First-principles data

## tetragonal Pt₂AgIn (P4/mmm)
LDA results
elastic Debye temperature: 278.8 K

## CrB-type YSi, under biaxial strain of +3% in the (100) plane
r2SCAN results
calculated band gap: 0.00 eV
measured: unstrained YSi (Cmcm): band gap = 0 eV (metallic, no gap)